As3Co4Sb [Pm] was studied in DFT-r2SCAN, where its density of states at the Fermi level with spin-orbit coupling equals 0.49 per eV per atom.

the copper magnesium indium telluride CuMgInTe3 [Cm] was studied in DFT-HSE06, where its computed band-gap energy equals 1.42 eV.

Sc2IrAl intermetallic [P4/mmm] was studied in DFT-r2SCAN, where its principal EFG component V_zz at the Sc site equals 0.61 ×10²¹ V/m², its Sc-site field-gradient asymmetry parameter equals 0.00, its abs(C_Q) for Sc equals 3.24 MHz, its highest Sc NQR frequency equals 0.695 MHz, its principal EFG component V_zz at the Al site equals 0.54 ×10²¹ V/m² and its Al-site field-gradient asymmetry parameter equals 0.00.

the palladium zinc selenide Pd8Zn2Se [Immm] was studied in DFT-r2SCAN, where its imaginary dielectric function ε_2 (interband only) at 0.5 eV equals 63, its imaginary dielectric function ε_2 (interband only) at 0.75 eV equals 43, its imaginary dielectric function ε_2 (interband only) at 1 eV equals 38, its imaginary dielectric function ε_2 (interband only) at 1.25 eV equals 30, its imaginary dielectric function ε_2 (interband only) at 1.5 eV equals 28 and its imaginary dielectric function ε_2 (interband only) at 2 eV equals 22.

the radium copper scandium sulfide RaCuScS3 [Cmcm] was studied in DFT-r2SCAN, where its 3d orbital population per Cu atom (occupied states) equals 9.7, its Cu 3d-band center vs. VBM (occupied states) equals -2.02 eV, its 3d orbital population per Sc atom (occupied states) equals 1.7, its 3p orbital population per S atom (occupied states) equals 5.1 and its S 3p-band center vs. VBM (occupied states) equals -3.11 eV.

Within DFT-r2SCAN, La3Pt4Ga2 intermetallic [C2/m] is found to have a 5d orbital population per La atom (occupied states) of 2.0, a La 5d-band center vs. E_F (occupied states) of -2.70 eV, a 4f orbital population per La atom (occupied states) of 0.2, a La 4f-band center vs. E_F (occupied states) of -2.29 eV, a 5d orbital population per Pt atom (occupied states) of 8.9 and a Pt 5d-band center vs. E_F (occupied states) of -3.56 eV.

the barium silver silicide BaAg3Si [I4mm] was studied in DFT-r2SCAN, where its plasma frequency equals 3.39 eV, its square root of the mean-square Fermi velocity equals 5.52 ×10⁵ m/s, its ρ_0λ product equals 25.8 ×10⁻¹⁶ Ω m², its minimum unscreened plasma frequency equals 3.20 eV, its maximum plasma frequency equals 3.74 eV and its product of resistivity and electron mean free path along the most favourable axis equals 23.2 ×10⁻¹⁶ Ω m².

FeH3C4PO4 [Cc] was studied in r²SCAN+rVV10, where its average Bader charge of Fe equals 0.72 e, its average Bader charge of H equals -0.50 e, its average Bader charge of C equals 0.95 e, its average Bader charge of P equals 1.83 e and its average Bader charge of O equals -1.21 e.

Within DFT-r2SCAN, Ga2(HPO3)3·4H2O [P2_1] is found to have a first-order pressure coefficient of the electronic gap of 145 meV/GPa, a computed band-gap deformation potential dE_g/d ln V of -3.83 eV, a computed volume deformation potential of the minimum direct band gap of -3.75 eV and an incompressibility K of 26.5 GPa.

Within DFT-r2SCAN, the rubidium cobalt protactinium sulfide RbCoPaS3 [Cmcm] is found to have a magnitude of m_s(Co) with SOC of 1.71 μB, a magnitude of m_s(Pa) with SOC of 0.52 μB and a total spin mag. moment incl. SO coupling of 1.03 μB per formula unit.

Within DFT-r2SCAN, the radium lanthanum aluminum oxide RaLaAlO4 [P2_12_12_1] is found to have a 5d orbital population per La atom (occupied states) of 1.2, a La 5d-band center vs. VBM (occupied states) of -2.10 eV, a 4f orbital population per La atom (occupied states) of 0.2, a La 4f-band center vs. VBM (occupied states) of -1.21 eV, a 3p orbital population per Al atom (occupied states) of 0.7 and an Al 3p-band center vs. VBM (occupied states) of -2.55 eV.

GdYAg2Se4 [Cmm2] was studied in DFT-r2SCAN, where its principal EFG component V_zz at the Ag site equals 5.70 ×10²¹ V/m², its Ag-site field-gradient asymmetry parameter equals 0.06, its principal EFG component V_zz at the Gd site equals -0.64 ×10²¹ V/m², its Gd-site field-gradient asymmetry parameter equals 0.23, its abs(C_Q) for Gd equals 19.7 MHz and its highest Gd NQR frequency equals 9.95 MHz.

Within DFT-HSE06, Na3Mn3CrSe8 [R-3m] is found to have a computed bandgap E_g for a single spin orientation of 2.49 eV.

the ytterbium iron nickel germanide YbFeNiGe2 [I-4m2] was studied in DFT-r2SCAN, where its plasma frequency equals 2.10 eV, its square root of the mean-square Fermi velocity equals 1.70 ×10⁵ m/s, its ρ_0λ product equals 21.0 ×10⁻¹⁶ Ω m², its minimum unscreened plasma frequency equals 1.86 eV, its maximum plasma frequency equals 2.21 eV and its product of resistivity and electron mean free path along the most favourable axis equals 19.3 ×10⁻¹⁶ Ω m².

Within DFT-r2SCAN, YMg6Hf intermetallic [Cmmm] is found to have an average Bader charge of Y of 1.00 e, an average Bader charge of Mg of 0.67 e and an average Bader charge of Hf of -5.03 e.

the cesium iron oxide CsFeO4 [Pnma] was studied in r²SCAN+U, where its cell volume per atom equals 18.9 A^3/atom.